We ran r²SCAN on tetragonal Fe2 Ni2 Pd1 Pt1 (P4/mmm) and found that its DOS near E_F (about ±0.2 eV) is 0.929 states/eV per atom, its spin polarization near the Fermi level is -65.42 % and its highest spin moment of any atom is 3.180 Bohr magnetons.
When orthorhombic Si2 Te1 (Cmcm) is calculated with rVV10, the DOS near E_F (about ±0.2 eV) is 0.171 states/eV per atom.
When rhombohedral Cu3 Ir2 Mo3 (R32) is calculated with r²SCAN, the lattice constant a is 7.119 angstrom and the lattice parameter c is 7.653 angstrom.
We ran r2SCAN+SOC on a neutral germanium-on-gallium antisite defect (Ge_Ga) in monoclinic Ga1 Ge2 V5 (C2/c) (periodic cell with 32 atoms) and found that its DOS near E_F (about ±0.4 eV) is 0.753 states/eV per atom.
We ran vdW-DF on orthorhombic Hf1 N2 Nb1 (110) (Pbcm) (thickness t = 8.0 Å) (remark: doubtful: it includes the strain energy of another functional's geometry) and found that its specific surface energy is 2.40 J m⁻².
When hexagonal Cu1 In3 Ir2 Mg3 (P-62m) is calculated with vdW-DF-cx (remark: doubtful: it includes the strain energy of another functional's geometry), the heat of formation is -0.17 eV/atom.
We ran M08-SO on an antimony substitutional on sulfur (Sb_S) in orthorhombic Rb2 S4 Zn3 (Ibam) (1/16 substitution) and found that its calculated E_gap (HOMO-LUMO) is 3.601 eV, its net spin magnetic moment per cell is 1 Bohr magnetons and its highest spin moment of any atom is 0.496 Bohr magnetons.
When HfCrAs (P-62m) is calculated with HSE06, the DOS near E_F (about ±0.4 eV) is 0.410 states/eV per atom.